First-principles data

At the r²SCAN level, a-Ni<sub>0.62</sub>B<sub>0.38</sub> (remark: a learned potential made the glass) shows a density of 7.662 g/cm³, a mean coordination of 11.3, a mean bond length of 2.292 Å and a formation energy of -0.165 eV/atom.
At the r²SCAN level, melt-quenched amorphous Zn<sub>0.67</sub>Ga<sub>0.2</sub>In<sub>0.07</sub>Sn<sub>0.06</sub>O<sub>x</sub> (remark: a learned potential made the glass) shows a static dielectric constant of 12.7.
At the r²SCAN level, amorphous Zr50Ti45Bi5 oxide (remark: a learned potential made the glass) shows a static dielectric constant of 28.2.
At the r²SCAN+rVV10 level, melt-quenched amorphous silicon boron aluminum oxynitride (Si<sub>0.7</sub>B<sub>0.21</sub>Al<sub>0.09</sub>O<sub>0.411</sub>N<sub>0.959</sub>) (remark: a learned potential made the glass) shows a density of 2.637 g/cm³, a Young's modulus of 166 GPa, a mean coordination of the cations of 3.79, a mean bond length of 1.680 Å and a formation energy of -1.51 eV/atom.